DFT results

At the r2SCAN+D3(BJ) level, ordered InSe₀.₅S₀.₅ (Cm, No. 8) (uniaxial strain ε = -2% along [010]) shows a lattice constant a of 11.61 Å, a lattice constant b of 3.944 Å, a density of 5.573 g/cm³, a mean distance to the nearest neighbour of 2.589 Å, a shortest distance from Se to its first shell of neighbours of 2.663 Å and a longest distance from Se to its first shell of neighbours of 2.672 Å.
Experimentally, CdAs2 (I4122) has a = 7.95, c = 4.67 Å (powder, X-ray diffraction) and a density of 5.8 g/cm³ (directly measured). According to r2SCAN meta-GGA, CdAs₂ (cadmium diarsenide) (I4₁22, No. 98) has a lattice constant a of 8.051 Å, a lattice constant c of 4.708 Å, a density of 5.709 g/cm³ and a mean distance to the nearest neighbour of 2.536 Å.